Crystal & Symmetry & Case & Functional & Remark & Ideal work of separation W_sep to create two unrelaxed surfaces [J/m2] & Critical stress σ_c for rigid cleavage, estimated at the r²SCAN peak-stress opening [GPa] \\
\hline
tetragonal tantalum monophosphide & I41md, No. 109 & brittle cleavage parallel to the (001) crystallographic plane, NbAs prototype, cleavage through the 1.90 Å interlayer gap, complementary Ta and P terminations & r²SCAN+rVV10 on r²SCAN geometries & not checked against measurements; r2SCAN probably overstates the clean faces' magnetism & 5.94 & 40.4 \\